S at the Σ5 (210)[001] symmetric tilt grain boundary in fcc Rh, one solute atom per 0.81 nm² by DFT-r2SCAN (remark: not checked against measurements; the host has moments that may be an artifact) → FS segregation energy with the solute in its most stable site on either fracture surface, substitutional site in bulk Rh as zero (negative = bound) -3.79 eV